Calculated properties

With PET-OMat-S+D3(BJ) (machine-learned potential), we obtain for LaAuAsH (P3m1) an atomic volume of 18 A^3/atom. Calculations on Au-site Pd in monoclinic Sr2AuZn5 (P21/m) (substitution level 1/4) with GGA-PBEsol yield a density of states within about 0.4 eV of the Fermi energy of 0.508 states/eV per atom. With LDA, we obtain for monoclinic Si4CSnGe2 (Cm) an atomic volume of 19 A^3/atom. Calculations on the (10-10) surface of FeCo5 (P-62m) (14.8 Å film) with GGA-PBEsol yield a density of states within about 0.2 eV of the Fermi energy of 0.987 states/eV per atom, a spin polarisation in the vicinity of the Fermi level of -62.40 % and a max. atomic spin moment m_s of 2.481 μB. With r²SCAN, we obtain for orthorhombic Cu2BSe3(100) (Cmc21) (film thickness 16.4 Å) a surface formation energy of 0.4 J m-2. Calculations on a neutral vacant As site in hexagonal NaBeAs (P63/mmc) (54-atom supercell) with HSE yield a total spin magnetic moment of the cell of 1 μB and a max. atomic spin moment m_s of 0.036 μB. With mBEEF, we obtain for Mo-site Zr in alpha-MoB2 (12.5% Zr doping) a density of states within about 0.4 eV of the Fermi energy of 0.433 states/eV per atom. Calculations on HfZrMo4O16 (Pm) with r²SCAN yield an atomic volume of 18 A^3/atom. Calculations on monoclinic Au2Ag3Zn6 (C2/m) with SevenNet-l3i5 (machine-learned potential) yield an atomic volume of 17 A^3/atom. Calculations on Pt-site Pd in trigonal Ca3Pt2In3 (P31m) (substitution level 1/6) with mBEEF yield a density of states within about 0.4 eV of the Fermi energy of 0.518 states/eV per atom. Calculations on GaS (Cm) with PET-MAD-S 1.6+D3(BJ) (machine-learned potential) yield a polycrystalline shear modulus in the Voigt-Reuss-Hill approximation of 21.21 GPa, a modulus of elasticity (Hill average) of 53.45 GPa and a polycrystalline Poisson's ratio ν (Hill average) of 0.260. Calculations on tetragonal MgSc2Au2(100) (P4/mbm) (film thickness 19.1 Å) with optB86b-vdW yield a work function φ of 3.7 eV. With GGA-PBEsol, we obtain for Co3RuAg6Cu6 (Pm) a density of states within about 0.4 eV of the Fermi energy of 0.699 states/eV per atom, a spin polarisation in the vicinity of the Fermi level of -45.81 %, a max. atomic spin moment m_s of 1.751 μB and a mixing enthalpy with respect to R-3m Co2Ag3Cu3 and R-3m Ru2Ag3Cu3 of 1.724 meV atom⁻¹. Calculations on Ti5Ru4Al (P4/mmm) with vdW-DF3-opt2 (remark: doubtful: it includes the strain energy of another functional's geometry) yield a formation enthalpy of -0.7 eV per atom. With r²SCAN, we obtain for Zr substituting for Hf in Hf2Pd9Sn (P4/mmm) (1 in 4) a cell parameter a of 3.989 Å, a lattice constant c of 11.98 Å, an average distance from the impurity site to the 12 nearest atoms of 2.816 Å and a lattice volume change on a per-atom basis of 0.219 %. Calculations on cubic AgInBi(110) (F-43m) (film thickness 12.0 Å) with r2SCAN+SOC yield a theoretical band gap of 0.0 eV.